With PBE0-D3(BJ), we obtain for the gas-phase reaction PMe2(tBu) → PMe2 + tBu a d_reactant(P-C), leaving ligand of 1.879 Å, a summed Wiberg-Mayer bond order to the departing ligand of 0.91, a relaxed force constant of the dissociating bond of 243 N/m, a QTAIM charge of the leaving ligand in the reactant of -0.43 e and a bond snapping energy (electronic, unrelaxed fragments) of 311 kJ mol⁻¹.
Calculations on the gas-phase reaction P(iPr)3 → P(iPr)2 + iPr with PBE0-D3(BJ) yield a d_reactant(P-C), leaving ligand of 1.876 Å, a summed Wiberg-Mayer bond order to the departing ligand of 0.94, a relaxed force constant of the dissociating bond of 245 N/m, a QTAIM charge of the leaving ligand in the reactant of -0.45 e and a bond snapping energy (electronic, unrelaxed fragments) of 319 kJ mol⁻¹.